At the r²SCAN level, a (1 0 0)-oriented surface of AuCa3Pt2 in Cmmm, no. 65 (9.8 Å slab) shows a mean NN distance of 2.946 angstrom, a film thickness t from the outermost nuclear positions of 7.760 angstrom and a minimum atomic pair distance r_min of 2.894 angstrom.

At the r²SCAN level, GeI4K2 in Fmmm, no. 69 shows a computed E_gap of 1.05 eV.

At the r²SCAN level, a (0 0 1)-oriented surface of InRh4Sn6 in I-42m, no. 121 (9.7 Å slab) shows a mean NN distance of 2.600 angstrom, a film thickness t from the outermost nuclear positions of 8.707 angstrom and a minimum atomic pair distance r_min of 2.523 angstrom.

At the GGA-PBEsol level, Ag substituting for Al in MoSi2-type Au2Al in I4/mmm (1 in 9) shows a DOS within ~0.4 eV of E_F of 0.250 states/eV per atom.

At the rMS-RPBEl level, the (110) surface of VCr2Mn in F-43m (6.0 Å film) (remark: doubtful: the run may have ended in a false, metastable or unconverged electronic or spin state) shows a DOS within ~0.2 eV of E_F of 0.967 states/eV per atom, a spin polarization P close to the Fermi level of 16.16 % and a largest local spin magnetic moment μ_spin of 3.712 Bohr magnetons.

At the HSE level, Ba2O6ReSr in C2/m, no. 12 shows a computed E_gap of 0.00 eV.

At the B3LYP level, Ga4P3Sb in P6_3mc, no. 186 shows a computed E_gap of 1.70 eV.

According to SevenNet-l3i5 (machine-learned potential), CaMg3La2Pt4 in C222 has a formation energy per atom of -0.87 eV/atom.

According to PET-OMAD-S (machine-learned potential), a (1 1 0)-oriented surface of Mo5Nb4Ti in P4/mmm, no. 123 (9.0 Å slab) has a surface formation energy of 2.59 J m-2.

According to GGA-PBEsol, a substitutional Cu impurity at the Cd site (Cu_Cd) (site 1 of 2) in Cd2MgO6Zn3 in Pm, no. 6 (site fraction 1/4) has a net spin magnetic moment per cell of 1.031 Bohr magnetons and a largest local spin magnetic moment μ_spin of 0.570 Bohr magnetons.

At the rev-vdW-DF2 level, Mo2Se6V in Cm, no. 8 shows a volume of 20.0 Å³/atom.

At the LAK level, Hg substituting for In in InGaSb2 in C222 (1 in 8) shows a DOS within ~0.4 eV of E_F of 0.357 states/eV per atom.